Computed values

When ZnTiAs2S8 (space group #5) is calculated with rev-vdW-DF2, the energy of formation is -0.47 eV/atom.
When ordered In0.5Ga0.5Te (space group #10) is calculated with TPSS (remark: doubtful: it includes the strain energy of another functional's geometry), the energy of formation is -0.24 eV/atom.
When CdBrCl (space group #8) is calculated with PBEsol+D3(BJ) (remark: doubtful: it includes the strain energy of another functional's geometry), the energy of formation is -1.14 eV/atom.
When ordered Na0.25Li0.75H (space group #221) is calculated with DFT (PBEsol), the energy of formation is -0.33 eV/atom.
We ran DFT (PBE) on a freestanding sheet of ScFeCl6 and found that its energy of formation is -1.44 eV/atom.
We ran PET-OMat-S (machine-learned potential) on K3NbSe4 (space group #161) and found that its energy of formation is -1.11 eV/atom.
When AlP3O9 (space group #9) is calculated with DFT (PBE), the energy of formation is -2.35 eV/atom.
We ran PET-MAD-S 1.6+D3(BJ) (machine-learned potential) on HfPtSe4 (space group #12) and found that its energy of formation is -0.97 eV/atom.
When GeSi3C3Sn (space group #160) is calculated with SevenNet-0 (machine-learned potential), the energy of formation is 0.26 eV/atom.
We ran PET-OMAD-S (machine-learned potential) on PdIr (space group R-3m) and found that its energy of formation is 0.03 eV/atom.
When Ta5NbHgSn (space group #25) is calculated with DFT (PBE), the energy of formation is 0.11 eV/atom.
When ordered CsBr0.5I0.5 (space group #123) is calculated with DFT (r2SCAN), the energy of formation is -2.00 eV/atom.